Relaxed structures from a DFT study of Ge on P's site at the P core of the 90° Shockley partial in InP (F-43m)

They can include metastable forms and reference structures, such as a clean host or a free molecule. Learned potentials proposed many of the starting structures, and made any amorphous part.

The defect in the dipole's cell (GeIn288P287, charge -1), relaxed in r2SCAN:
576
Lattice="20.4103 -20.5032 0.021 22.9027 20.5032 -0.0398 0 0 16.707" pbc="T T T"
P 11.416 -10.664 0.022
P 21.136 -7.263 0.002
P 28.309 -7.262 -0.002
In 8.949 -6.365 0.016
In 23.546 -6.399 -0.001
In 30.711 -6.417 0.015
P 30.79 -3.855 -0.004
P 37.693 -3.931 0.003
P 8.85 -3.81 0.015
P 23.69 -3.84 -0.004
In 3.961 -2.977 0.006
In 18.93 -2.987 -0.004
In 1.107 0.427 0.003
In 8.184 0.406 0.034
P 36.883 2.938 -0.002
P 22.075 2.988 -0.013
In 17.379 3.897 -0.007
In 24.495 3.861 -0.018
In 39.291 3.854 -0.024
P 17.443 6.44 0.003
P 24.602 6.419 -0.009
P 31.879 6.371 0.039
In 19.834 7.281 -0.007
In 27.024 7.264 -0.004
In 34.305 7.253 -0.009
P 12.648 9.786 -0.015
P 19.841 9.832 0.002
P 27.053 9.827 -0.007
In 15.044 10.617 0.035
In 22.236 10.694 -0.011
In 29.472 10.687 0.005
P 22.181 13.251 -0.015
P 29.438 13.25 -0.015
In 17.388 14.027 -0.002
In 24.584 14.106 -0.021
In 19.637 17.492 -0.025
P 3.532 -0.439 0.067
In 31.865 3.789 0.103
P 15.01 13.159 0.095
In 14.543 0.592 0.194
In 33.204 -3.073 0.259
P 33.978 -0.608 0.929
In 12.054 0.595 1.46
P 36.043 -0.63 1.775
P 12.752 -3.718 1.927
In 12.671 -6.296 2.029
P 30.045 -0.49 1.995
In 25.372 0.446 1.996
P 11.424 3.037 2.012
In 6.755 3.897 2.031
In 13.787 3.939 2.045
In 9.066 7.283 2.028
P 17.627 -17.505 2.094
In 20.036 -16.647 2.097
P 19.914 -14.092 2.093
P 27.083 -14.059 2.066
In 15.027 -13.267 2.097
In 22.32 -13.239 2.091
P 15.035 -10.686 2.093
P 22.288 -10.682 2.087
P 29.45 -10.679 2.075
In 31.861 -9.895 2.085
In 10.213 -9.76 2.115
In 17.463 -9.824 2.094
In 24.688 -9.818 2.087
P 31.845 -7.359 2.088
P 17.516 -7.258 2.099
P 24.725 -7.264 2.084
P 10.23 -7.173 2.102
In 19.943 -6.405 2.092
In 27.126 -6.417 2.08
P 27.234 -3.86 2.071
P 5.22 -3.813 2.106
P 20.096 -3.845 2.097
In 36.52 -3.149 2.112
In 22.521 -2.969 2.08
In 29.635 -3.033 2.082
In 7.644 -2.912 2.141
In 15.279 -2.929 2.057
P 15.904 -0.442 2.115
P 22.932 -0.428 2.062
In 4.782 0.432 2.132
In 18.277 0.423 2.105
In 40.86 0.449 2.052
P 4.391 2.978 2.071
P 18.509 2.979 2.08
P 25.708 2.994 2.063
In 35.539 3.716 2.08
In 28.168 3.822 2.066
In 20.902 3.852 2.08
P 35.506 6.317 2.068
P 21.007 6.41 2.083
P 28.242 6.393 2.081
P 13.841 6.472 2.08
In 30.675 7.246 2.13
In 16.248 7.257 2.093
In 23.407 7.279 2.081
P 16.248 9.8 2.118
P 23.436 9.84 2.081
P 30.703 9.828 2.096
In 18.636 10.66 2.093
In 25.847 10.699 2.08
P 18.586 13.212 2.096
P 25.81 13.261 2.071
In 20.97 14.084 2.078
In 28.225 14.131 2.075
P 20.84 16.64 2.063
In 23.225 17.51 2.053
P 22.852 20.058 2.053
In 34.226 -6.533 2.219
P 33.029 2.884 2.242
P 7.236 -0.374 2.253
P 34.164 -3.996 2.397
In 32.357 0.406 2.643
P 12.316 -0.419 3.852
In 28.834 0.424 4.033
In 37.097 0.425 4.003
In 11.643 -2.883 4.087
P 26.443 -0.436 4.128
P 39.577 -0.438 4.067
P 14.924 2.97 4.118
P 7.875 3.106 4.141
In 39.286 3.839 4.133
In 10.266 3.939 4.111
P 10.257 6.481 4.118
P 24.438 16.649 4.146
In 19.639 17.525 4.139
P 21.23 -17.517 4.184
In 23.629 -16.658 4.185
P 16.276 -14.103 4.18
P 23.508 -14.104 4.179
In 18.696 -13.246 4.179
In 25.903 -13.248 4.172
P 11.419 -10.678 4.194
P 18.678 -10.686 4.177
P 25.856 -10.697 4.173
In 28.254 -9.868 4.168
In 13.832 -9.767 4.172
In 21.092 -9.83 4.176
P 21.142 -7.272 4.174
P 28.251 -7.327 4.172
P 13.859 -7.182 4.151
In 30.665 -6.588 4.183
In 16.31 -6.365 4.182
In 23.549 -6.401 4.17
In 9.029 -6.233 4.193
P 30.641 -4.066 4.162
P 37.708 -3.91 4.213
P 16.429 -3.802 4.189
P 23.69 -3.845 4.164
P 9.064 -3.627 4.199
In 3.938 -2.988 4.186
In 18.897 -2.967 4.178
In 26.098 -2.984 4.158
P 3.541 -0.445 4.178
P 19.354 -0.435 4.235
In 1.138 0.435 4.158
In 14.713 0.398 4.191
In 21.783 0.437 4.177
P 29.356 2.948 4.181
P 22.087 2.988 4.164
P 36.85 2.97 4.151
In 17.314 3.826 4.161
In 24.506 3.858 4.153
P 17.411 6.383 4.179
P 24.616 6.422 4.164
P 31.877 6.354 4.239
In 19.805 7.247 4.171
In 34.307 7.236 4.162
In 12.655 7.289 4.167
In 27.036 7.282 4.164
P 12.641 9.827 4.172
P 19.829 9.803 4.177
P 27.079 9.853 4.164
In 15.05 10.615 4.21
In 22.224 10.676 4.171
In 29.499 10.741 4.172
P 22.175 13.234 4.166
P 29.506 13.322 4.158
In 17.394 14.04 4.191
In 24.575 14.094 4.159
In 31.851 3.769 4.326
P 15.025 13.153 4.263
In 8.359 0.588 4.381
In 32.93 -3.123 4.482
P 32.25 -0.634 5.124
In 10.845 0.588 5.651
P 30.173 -0.63 5.95
P 36.127 -0.501 6.141
In 29.59 -3.125 6.241
In 40.82 0.433 6.157
In 25.356 0.46 6.243
P 11.431 3.036 6.174
In 20.891 3.84 6.249
In 13.822 3.855 6.221
In 28.133 3.853 6.245
P 13.836 6.411 6.236
In 9.068 7.278 6.22
P 25.802 13.243 6.245
In 28.215 14.108 6.242
P 20.835 16.652 6.232
In 23.221 17.523 6.231
P 22.852 20.074 6.199
P 17.601 -17.516 6.265
In 20.017 -16.66 6.269
P 19.903 -14.102 6.27
P 27.083 -14.065 6.274
In 15.069 -13.223 6.269
In 22.312 -13.25 6.268
P 15.052 -10.655 6.256
P 22.279 -10.691 6.267
P 29.451 -10.68 6.259
In 31.855 -9.876 6.287
In 10.216 -9.763 6.279
In 17.479 -9.814 6.263
In 24.679 -9.827 6.259
P 17.53 -7.255 6.255
P 24.71 -7.274 6.262
P 31.844 -7.337 6.297
P 10.23 -7.175 6.277
In 19.955 -6.404 6.26
In 27.113 -6.446 6.265
In 12.67 -6.298 6.263
P 27.193 -3.893 6.26
P 5.201 -3.842 6.265
P 20.106 -3.849 6.253
P 12.739 -3.714 6.268
In 22.531 -2.976 6.255
In 36.502 -3.049 6.279
In 7.612 -2.919 6.265
In 15.246 -2.913 6.299
P 6.992 -0.432 6.316
P 22.948 -0.437 6.259
In 4.624 0.426 6.3
In 18.114 0.43 6.307
P 4.382 2.984 6.259
P 18.485 2.975 6.255
P 25.69 3.005 6.251
In 35.635 3.841 6.279
In 6.756 3.889 6.257
P 21.001 6.4 6.258
P 28.233 6.416 6.259
P 35.555 6.405 6.253
In 16.231 7.24 6.267
In 23.405 7.267 6.252
In 30.661 7.276 6.299
P 16.243 9.788 6.292
P 23.434 9.827 6.257
P 30.698 9.85 6.266
In 18.635 10.644 6.266
In 25.845 10.683 6.253
P 18.594 13.195 6.269
In 20.97 14.093 6.251
In 34.236 -6.526 6.366
P 15.654 -0.377 6.416
P 33.217 2.938 6.421
P 34.185 -3.983 6.485
In 33.841 0.456 6.825
P 10.573 -0.436 8.027
In 29.129 0.425 8.206
In 37.35 0.401 8.183
In 25.895 -13.201 8.346
P 25.874 -10.652 8.349
In 28.279 -9.818 8.346
P 13.894 -7.227 8.327
In 16.335 -6.395 8.349
P 16.483 -3.842 8.344
P 23.695 -3.838 8.347
In 18.929 -2.987 8.348
In 26.105 -2.959 8.345
In 11.269 -2.903 8.26
P 19.359 -0.453 8.342
P 39.741 -0.453 8.286
P 26.632 -0.431 8.255
In 21.762 0.44 8.326
P 36.876 2.939 8.349
P 7.932 2.981 8.323
P 22.074 2.989 8.341
P 29.395 2.974 8.306
P 15.002 3.104 8.334
In 10.293 3.892 8.274
In 17.378 3.898 8.348
In 24.493 3.864 8.34
In 39.287 3.852 8.326
P 10.254 6.438 8.3
P 24.602 6.421 8.346
In 12.656 7.245 8.324
In 19.834 7.281 8.349
In 34.306 7.258 8.345
P 12.648 9.785 8.337
P 27.054 9.828 8.347
In 22.236 10.693 8.345
P 22.182 13.251 8.341
P 29.439 13.251 8.339
In 24.586 14.105 8.334
P 24.454 16.662 8.319
In 19.632 17.494 8.326
P 21.217 -17.52 8.36
In 23.614 -16.657 8.363
P 16.279 -14.089 8.362
P 23.511 -14.098 8.357
In 18.699 -13.237 8.361
P 11.417 -10.661 8.374
P 18.676 -10.676 8.357
In 13.843 -9.797 8.352
In 21.091 -9.822 8.355
P 21.138 -7.262 8.354
P 28.304 -7.265 8.355
In 8.95 -6.364 8.369
In 23.549 -6.398 8.352
In 30.706 -6.429 8.378
P 30.78 -3.866 8.366
P 37.689 -3.931 8.356
P 8.85 -3.809 8.368
In 3.962 -2.977 8.362
P 3.533 -0.439 8.422
In 1.108 0.428 8.361
In 8.185 0.406 8.388
P 17.443 6.44 8.356
P 31.88 6.379 8.38
In 27.024 7.265 8.353
P 19.842 9.831 8.358
In 15.043 10.618 8.38
In 29.472 10.688 8.36
P 15.007 13.163 8.433
In 17.388 14.025 8.35
In 14.542 0.593 8.548
In 31.869 3.799 8.451
In 33.182 -3.077 8.647
P 33.913 -0.601 9.252
In 12.054 0.595 9.815
P 35.987 -0.631 10.101
P 12.752 -3.717 10.28
In 25.378 0.446 10.337
P 17.621 -17.506 10.445
In 20.031 -16.648 10.449
P 19.912 -14.094 10.446
P 27.081 -14.063 10.419
In 22.318 -13.241 10.444
P 15.039 -10.68 10.446
P 22.286 -10.684 10.44
P 29.447 -10.686 10.429
In 31.857 -9.905 10.439
In 17.465 -9.821 10.448
In 24.686 -9.821 10.441
P 31.84 -7.372 10.445
P 24.722 -7.266 10.438
In 19.945 -6.404 10.444
In 27.123 -6.418 10.44
In 12.672 -6.295 10.382
P 27.232 -3.863 10.428
P 20.097 -3.844 10.448
In 22.523 -2.969 10.431
In 15.28 -2.928 10.41
P 30.073 -0.495 10.351
P 22.937 -0.428 10.406
In 40.842 0.447 10.398
P 4.39 2.977 10.425
P 11.424 3.037 10.366
P 18.509 2.98 10.435
P 25.715 2.993 10.413
In 35.531 3.734 10.429
In 28.179 3.818 10.428
In 6.754 3.895 10.384
In 13.787 3.939 10.399
In 20.903 3.852 10.435
P 35.513 6.333 10.42
P 21.007 6.41 10.438
P 28.247 6.391 10.433
P 13.841 6.472 10.433
In 9.064 7.277 10.381
In 16.246 7.259 10.445
In 23.408 7.279 10.438
P 23.437 9.839 10.436
P 30.706 9.825 10.448
In 18.633 10.662 10.447
In 25.848 10.698 10.435
P 18.581 13.214 10.45
P 25.811 13.26 10.427
In 20.966 14.087 10.431
In 28.226 14.129 10.431
P 20.834 16.642 10.415
In 23.22 17.511 10.405
P 22.838 20.058 10.402
In 15.031 -13.259 10.452
In 10.215 -9.759 10.468
P 17.518 -7.255 10.452
P 10.231 -7.172 10.455
P 5.221 -3.814 10.461
In 36.496 -3.147 10.457
In 29.633 -3.029 10.461
In 7.645 -2.913 10.495
P 15.905 -0.442 10.468
In 4.783 0.431 10.486
In 18.278 0.424 10.459
In 30.681 7.241 10.485
P 16.245 9.802 10.466
In 34.224 -6.553 10.567
P 7.237 -0.375 10.606
P 33.039 2.92 10.564
P 34.161 -4.031 10.752
In 32.391 0.445 11.061
P 12.317 -0.419 12.206
In 11.644 -2.883 12.441
P 39.557 -0.435 12.412
In 28.83 0.409 12.387
In 37.063 0.424 12.361
P 21.225 -17.52 12.536
In 23.625 -16.662 12.537
P 16.276 -14.103 12.533
P 23.504 -14.109 12.532
In 25.899 -13.255 12.525
In 18.696 -13.248 12.533
P 11.421 -10.672 12.548
P 18.678 -10.687 12.53
P 25.849 -10.706 12.527
In 28.247 -9.88 12.521
In 13.834 -9.763 12.525
In 21.091 -9.832 12.529
P 21.14 -7.273 12.527
P 28.24 -7.345 12.527
P 13.861 -7.178 12.504
In 30.65 -6.595 12.538
In 16.312 -6.363 12.535
In 23.545 -6.403 12.524
In 9.029 -6.234 12.547
P 30.643 -4.089 12.522
P 16.431 -3.8 12.542
P 23.684 -3.848 12.517
In 3.935 -2.989 12.539
In 18.899 -2.966 12.53
In 26.091 -2.985 12.512
P 3.536 -0.446 12.529
P 26.43 -0.439 12.469
In 1.131 0.433 12.506
In 14.714 0.399 12.545
In 21.791 0.435 12.528
P 29.372 2.939 12.533
P 14.924 2.971 12.472
P 22.091 2.986 12.517
P 36.842 2.975 12.499
P 7.874 3.104 12.495
In 17.313 3.828 12.515
In 39.278 3.836 12.484
In 10.265 3.937 12.465
In 24.513 3.853 12.506
P 17.409 6.386 12.532
P 24.62 6.418 12.517
P 10.256 6.478 12.472
In 19.804 7.248 12.525
In 34.309 7.242 12.516
In 12.653 7.286 12.521
In 27.041 7.278 12.518
P 12.64 9.823 12.527
P 19.827 9.804 12.53
P 27.081 9.85 12.517
In 22.221 10.677 12.524
In 29.503 10.735 12.527
P 22.172 13.235 12.518
P 29.508 13.318 12.512
In 17.385 14.049 12.543
In 24.573 14.094 12.512
P 24.435 16.649 12.498
In 19.627 17.529 12.489
P 37.695 -3.9 12.561
P 9.065 -3.628 12.553
P 19.36 -0.435 12.587
P 31.883 6.352 12.593
In 15.05 10.61 12.563
P 15.024 13.144 12.614
In 8.359 0.587 12.735
In 31.878 3.761 12.681
In 32.936 -3.103 12.82
Ge 32.301 -0.629 13.5
In 10.844 0.588 14.005
P 30.074 -0.631 14.343
P 36.151 -0.491 14.528
In 40.813 0.431 14.501
P 11.431 3.036 14.529
P 22.848 20.074 14.549
P 17.596 -17.518 14.617
In 20.013 -16.663 14.622
P 19.901 -14.105 14.624
P 27.081 -14.068 14.627
In 22.309 -13.253 14.622
In 15.076 -13.213 14.622
P 22.275 -10.695 14.621
P 29.449 -10.685 14.613
P 15.056 -10.647 14.609
In 31.853 -9.877 14.641
In 10.217 -9.763 14.634
In 17.482 -9.81 14.617
In 24.674 -9.833 14.612
P 17.531 -7.252 14.609
P 24.701 -7.282 14.616
P 31.846 -7.342 14.648
P 10.23 -7.176 14.632
In 27.104 -6.455 14.617
In 19.956 -6.403 14.614
In 12.671 -6.298 14.617
P 27.177 -3.909 14.613
P 5.2 -3.844 14.617
P 20.105 -3.849 14.607
P 12.741 -3.714 14.623
In 29.567 -3.117 14.58
In 22.53 -2.977 14.609
In 36.493 -3.042 14.637
In 7.611 -2.92 14.618
P 22.95 -0.439 14.613
In 25.36 0.455 14.594
P 4.38 2.982 14.612
P 18.486 2.975 14.607
P 25.698 3.001 14.604
In 20.894 3.838 14.6
In 28.145 3.847 14.592
In 6.755 3.886 14.611
In 13.822 3.855 14.575
In 35.646 3.86 14.635
P 13.835 6.41 14.591
P 21.002 6.399 14.61
P 28.237 6.413 14.613
P 35.566 6.422 14.607
In 16.231 7.241 14.622
In 9.066 7.274 14.574
In 23.406 7.265 14.603
P 16.241 9.788 14.65
P 23.434 9.826 14.608
P 30.701 9.844 14.622
In 18.631 10.648 14.618
In 25.845 10.682 14.605
P 18.589 13.199 14.619
P 25.801 13.242 14.597
In 20.966 14.095 14.603
In 28.215 14.106 14.594
P 20.829 16.654 14.58
In 23.216 17.523 14.582
In 34.243 -6.542 14.727
In 15.248 -2.912 14.653
P 6.99 -0.433 14.668
In 4.622 0.425 14.651
In 18.119 0.43 14.66
In 30.667 7.268 14.654
P 34.194 -4.015 14.824
P 15.657 -0.376 14.769
P 33.242 2.975 14.797
In 33.853 0.474 15.225
P 10.572 -0.436 16.381
In 29.099 0.418 16.523
In 37.386 0.405 16.546
In 11.269 -2.903 16.613
P 39.771 -0.454 16.648
P 26.61 -0.431 16.629
In 10.293 3.892 16.628
P 21.216 -17.521 16.712
In 23.613 -16.658 16.716
P 16.281 -14.088 16.715
P 23.511 -14.098 16.711
In 18.701 -13.237 16.715
In 25.895 -13.2 16.7
P 18.676 -10.676 16.711
P 25.875 -10.652 16.702
In 13.842 -9.798 16.705
In 21.091 -9.823 16.709
In 28.28 -9.816 16.697
P 13.894 -7.228 16.681
In 16.335 -6.395 16.703
P 16.484 -3.842 16.698
In 26.098 -2.96 16.694
P 19.361 -0.454 16.696
In 21.766 0.439 16.68
P 7.932 2.981 16.676
P 29.39 2.968 16.666
P 15.003 3.104 16.687
P 10.254 6.439 16.654
In 12.656 7.246 16.679
P 24.453 16.662 16.669
